First-principles data

formula & system & theory & remark & pseudocubic short-axis length [Å] & intermediate axis length of the pseudocubic unit cell [Å] & largest pseudocubic lattice parameter [Å] \\
\hline
antipolar Pbca phase of ZrO$_2$ with 6.25% Ti substitution on the cation sublattice & clamped to the polar phase's (001) plane at -1% biaxial strain, in its own lowest orientation, one quasi-random Zr30Ti2O64 cell & r2SCAN+rVV10 & not checked against measurements & 4.990 & 5.086 & 5.212 \\
tetragonal (P42/nmc) Hf0.5Zr0.5O2 & clamped to the polar phase's (011) plane at 0% biaxial strain, in its own lowest orientation, one quasi-random Hf16Zr16O64 cell & PBEsol & not checked against measurements & 5.048 & 5.048 & 5.242 \\
antipolar Pbca phase of ZrO$_2$ with 6.25% of the cations replaced by La, another 3.12% by Ce and 1.56% of the O atoms removed for charge compensation & stress-free, one quasi-random Zr29La2CeO63 cell & LDA & not checked against measurements & 5.031 & 5.098 & 5.238 \\
12.5 cat% La-doped t-ZrO$_2$ (P42/nmc) with charge-compensating vacancies on 3.12% of the oxygen sites and dopants filling, one after another, neighboring cation layers normal to the polar-phase b axis & stress-free, Zr28La4O62 cell & HSE06 & not checked against measurements; the tetragonal cell is distorted, and is tetragonal only on average & 5.157 & 5.177 & 5.205 \\